Simulation summary

Within NEVPT2, Zn$_{38}$PdO$_{40}$ (space group No. 156) is found to have a Ni²⁺ ³A_2 → ³T_2 transition energy of 0.86 eV, a Ni²⁺ ³T_1(F) absorption band energy of 1.47 eV and an energy of the ³T_1(³P) absorption band of Ni²⁺ of 3.12 eV.
Mg$_2$ZnTe$_3$O$_{12}$ (space group No. 162) was studied in NEVPT2, where its Ni²⁺ ³A_2 → ³T_2 transition energy equals 0.65 eV, its Ni²⁺ ³T_1(F) absorption band energy equals 1.20 eV and its energy of the ³T_1(³P) absorption band of Ni²⁺ equals 2.99 eV.
ZnGe(BO$_3$)$_2$ (space group No. 148) was studied in NEVPT2, where its Ni²⁺ ³A_2 → ³T_2 transition energy equals 0.94 eV, its Ni²⁺ ³T_1(F) absorption band energy equals 1.60 eV and its energy of the ³T_1(³P) absorption band of Ni²⁺ equals 3.24 eV.
magnesium tantalate (MgTa$_2$O$_6$) (space group No. 162) was studied in NEVPT2, where its Ni²⁺ ³A_2 → ³T_2 transition energy equals 0.67 eV, its Ni²⁺ ³T_1(F) absorption band energy equals 1.16 eV and its energy of the ³T_1(³P) absorption band of Ni²⁺ equals 2.90 eV.
Within NEVPT2, magnesium orthosilicate (Mg$_2$SiO$_4$) (space group No. 36) is found to have a Ni²⁺ ³A_2 → ³T_2 transition energy of 1.18 eV, a Ni²⁺ ³T_1(F) absorption band energy of 1.99 eV and an energy of the ³T_1(³P) absorption band of Ni²⁺ of 3.55 eV.
Within NEVPT2, ZnGeWO6 (space group P312) is found to have a Ni²⁺ ³A_2 → ³T_2 transition energy of 0.76 eV, a Ni²⁺ ³T_1(F) absorption band energy of 1.30 eV and an energy of the ³T_1(³P) absorption band of Ni²⁺ of 3.01 eV.
Within NEVPT2, MgTiTeO$_6$ (space group No. 149) is found to have a Ni²⁺ ³A_2 → ³T_2 transition energy of 0.71 eV, a Ni²⁺ ³T_1(F) absorption band energy of 1.23 eV and an energy of the ³T_1(³P) absorption band of Ni²⁺ of 2.95 eV.
Ca$_4$MgO$_5$ (space group No. 166) was studied in NEVPT2, where its Ni²⁺ ³A_2 → ³T_2 transition energy equals 0.88 eV, its Ni²⁺ ³T_1(F) absorption band energy equals 1.50 eV and its energy of the ³T_1(³P) absorption band of Ni²⁺ equals 3.15 eV.